1. clean W(110), NH3 adsorbed on a full inhibitor layer of bis(dimethylamino)dimethylsilane (bound by SiMe2(NMe2)2 → SiC4H12N* + C2H6N*; 1.3 per nm²), lateral cell area: 1.48 nm²: optB88-vdW//r²SCAN+rVV10 (remark: r2SCAN+rVV10 missed its lab check on layers' densities and losses) adsorption energy of the intact molecule, negative when bound -0.45 eV
2. a-SiO2 with a surface OH coverage of 4.1 per nm², trichloro(propyl)silane adsorbed, lateral cell area: 1.45 nm²: rev-vdW-DF2//r²SCAN+rVV10 (remark: not checked against measurements; one patch of a glass that a learned potential made; the slab has a lower form) adsorption energy of the intact molecule, negative when bound -0.78 eV
3. clean Ru(0001), tetrakis(dimethylamido)zirconium adsorbed, lateral cell area: 1.01 nm²: RPBE//r²SCAN+rVV10 (remark: not checked against measurements; crowded by its periodic images) adsorption energy of the intact molecule, negative when bound 0.26 eV
4. a-Al2O3 with a surface OH coverage of 7.2 per nm², hexanethiol adsorbed, lateral cell area: 1.11 nm²: HSE06-D3(BJ)//r²SCAN+rVV10 (remark: not checked against measurements; crowded by its periodic images; one patch of a glass that a learned potential made; the slab has a lower form) adsorption energy of the intact molecule, negative when bound -1.28 eV
5. pristine TiN(100), tetrakis(dimethylamido)hafnium adsorbed on a full inhibitor layer of butylphosphonic acid (bound by BuPO3H2 → PC4H10O3* + ½ H2; 5.6 per nm²), less one molecule per cell,, lateral cell area: 1.78 nm²: rev-vdW-DF2//r²SCAN+rVV10 (remark: not checked against measurements) adsorption energy of the intact molecule, negative when bound -0.51 eV
6. amorphous Si3N4 with 4.3 NH2 and 4.3 NH per nm², trimethylaluminium adsorbed, 1.16 nm² cell: optB88-vdW//r²SCAN+rVV10 (remark: not checked against measurements; one patch of a glass that a learned potential made; the slab has a lower form) adsorption energy of the intact molecule, negative when bound -1.63 eV
7. clean Cu(111), Hf(NO3)4 adsorbed on a full inhibitor layer of aniline (bound by aniline → C6H6N* + ½ H2; 5.4 per nm²), lateral cell area: 1.48 nm²: rev-vdW-DF2//r²SCAN+rVV10 (remark: not checked against measurements) adsorption energy of the intact molecule, negative when bound -0.46 eV
8. a-HfO2 with a surface OH coverage of 6.7 per nm², tricarbonyl(trimethylenemethane)ruthenium adsorbed on a full inhibitor layer of acetylacetone (enol) (bound by Hacac + OH* → C5H7O2* + H2O; 3.3 per nm²), lateral cell area: 1.19 nm²: ωB97M-V//r²SCAN+rVV10 (remark: not checked against measurements; one patch of a glass that a learned potential made) adsorption energy of the intact molecule, negative when bound -0.61 eV
9. bare Mo(110), bis(ethylcyclopentadienyl)ruthenium adsorbed on a full inhibitor layer of (dimethylamino)trimethylsilane (bound by SiMe3(NMe2) → SiC5H14N* + ½ H2; 2.0 per nm²), less one molecule per cell,, 1.54 nm² cell: rev-vdW-DF2//r²SCAN+rVV10 (remark: not checked against measurements) adsorption energy of the intact molecule, negative when bound -2.48 eV